Compound, Symmetry, Functional, N(E) within ~0.2 eV of E_F [states/eV per atom], Average Fermi velocity [10⁵ m/s]
cubic MoC, "F-43m, No. 216", GGA-PBE, 0.607, 3.767